Computed values

* rhombohedral TiTaCN in R3m, boron replacing carbon (B_C), 1 in 7: r2SCAN substitution energy E_sub 0.65 eV
* B2 ScAl in Pm-3m, Ta substituting for Sc, 1 in 16: PET-MAD-S 1.6 (machine-learned potential) substitution energy E_sub 1.26 eV
* monoclinic In₂GaAl₃N₆ in Cm, tin replacing aluminum (Sn_Al) (site 1 of 3), 1 in 9: PBE substitution energy E_sub 4.17 eV
* defect chalcopyrite mercury gallium selenide in I-4, sulfur replacing selenium (S_Se), 1 in 20: PET-OMat-S (machine-learned potential) substitution energy E_sub -0.05 eV
* CdTiCl6, Hf substituting for Ti in a sheet, 1 in 4: PET-OMat-S (machine-learned potential) substitution energy E_sub -1.68 eV
* monoclinic ordered Sn₀.₂Ge₀.₈S₀.₂Te₀.₈ in Cm, antimony replacing tellurium (Sb_Te) (site 4 of 4), 1 in 12: rVV10 substitution energy E_sub 0.77 eV
* rhombohedral caesium germanium bromide, gallium replacing germanium (Ga_Ge), 1 in 7: PET-OMAD-S (machine-learned potential) substitution energy E_sub -0.13 eV
* Ga6As5Bi in Cm, Si substituting for Ga (site 2 of 6), 1 in 18: vdW-DF (remark: doubtful: it includes the strain energy of another functional's geometry) substitution energy E_sub 1.01 eV
* tetragonal SnSi₂ in I-4m2, indium replacing tin (In_Sn), 1 in 10: SevenNet-0 (machine-learned potential) substitution energy E_sub 0.34 eV
* cubic ordered Ga₀.₂₅Al₀.₇₅N in P-43m, carbon replacing nitrogen (C_N), 1 in 16: revTPSS (remark: doubtful: it includes the strain energy of another functional's geometry) substitution energy E_sub 4.43 eV
* cubic Mo₃Sb₇ (molybdenum antimonide) in Im-3m, tin replacing antimony (Sn_Sb) (7-fold site), 1 in 28: PBEsol substitution energy E_sub 0.50 eV
* triclinic SiO₂ (silicon dioxide) in P1, aluminum replacing silicon (Al_Si) (site 2 of 4), 1 in 8: PBEsol substitution energy E_sub 2.64 eV
* trigonal InGa₂Al₃N₆ in P3m1, tin replacing gallium (Sn_Ga) (site 2 of 2), 1 in 6: LDA (remark: doubtful: it includes the strain energy of another functional's geometry) substitution energy E_sub 2.96 eV
* 4H-tin(IV) sulfide, arsenic replacing sulfur (As_S) (site 1 of 2), 1 in 16: SevenNet-0+D3(BJ) (machine-learned potential) substitution energy E_sub 1.17 eV
* In3Ga2AlAs6 in P-4m2, Ge substituting for As (site 2 of 3), 1 in 12: LDA substitution energy E_sub 1.09 eV
* TiTaWN3 in P3m1, C substituting for N (next to 3 Ta and 3 W), 1 in 12: PBEsol substitution energy E_sub 0.81 eV